Simulation summary

SrCuAtO6 (P312, no. 149); DFT-r2SCAN; effective mass of conduction electrons within the a–b plane: 7.3 m₀; me* along c: 13 m₀
Tb2Cu(SO4)2(TeO3)2 (P-1, no. 2); DFT-r2SCAN; me* at 15° from the (100) plane normal: 39 m₀